r2SCAN+D3(BJ)-ATM gives a neutral vacancy on the K sublattice (site 1 of 2) in KSe (space group P-62m) (36-atom cell) (remark: doubtful: the moment doesn't fit the electron count, so bands are partly filled on this k-mesh) a total magnetization of the cell of 0.512 Bohr magnetons and a largest single-site spin moment (m_max) of 0.062 Bohr magnetons.
AM05 gives Cd substituting for Si in C40 CrSi2 (space group P6222) (1 in 18) a total magnetization of the cell of 0.001 Bohr magnetons and a largest single-site spin moment (m_max) of 0.000 Bohr magnetons.
SCAN+rVV10 predicts that Lu at the Ba position in BaCa2ZnSe4 (space group Cmcm) (25% Lu) (remark: doubtful) has a total magnetization of the cell of 0.185 Bohr magnetons and a largest single-site spin moment (m_max) of 0.016 Bohr magnetons.
LDA predicts that Zn at the Nb position in B-Nb2O5 (1 in 8) has a total magnetization of the cell of 3 Bohr magnetons and a largest single-site spin moment (m_max) of 0.705 Bohr magnetons.
TASK gives Ni at the Mg position in MgAl2O4 spinel (space group Fd-3m) (1 in 8) a total magnetization of the cell of 1.999 Bohr magnetons and a largest single-site spin moment (m_max) of 1.671 Bohr magnetons.
PBEsol gives In at the Cd position in Fr2CdTe2 (space group Ibam) (1 in 6) (remark: doubtful: the moment doesn't fit the electron count, so bands are partly filled on this k-mesh) a total magnetization of the cell of 0.892 Bohr magnetons and a largest single-site spin moment (m_max) of 0.171 Bohr magnetons.
PBEsol gives Mn substituting for Cu in Cu2ZnSnSe4 (space group I-42m) (1 in 8) (remark: doubtful: the moment doesn't fit the electron count, so bands are partly filled on this k-mesh) a total magnetization of the cell of 4.517 Bohr magnetons and a largest single-site spin moment (m_max) of 4.020 Bohr magnetons.
r2SCAN+rVV10 gives Sb at the Se position (site 4 of 4) in 4M-YSeF (1 in 16) a total magnetization of the cell of 1 Bohr magnetons and a largest single-site spin moment (m_max) of 0.422 Bohr magnetons.